Simulation summary

cobalt metal (P63/mmc, no. 194), (0001) cleavage through a layer of substitutional Ti on Co sites, 4.78 Ti per nm² or 1 per 4 primitive cells of the plane, neutral cell, cut between atomic planes 1.98 Å apart
functional: DFT-PBEsol
traction at a rigid opening displacement of 2.2 Å: 6.79 GPa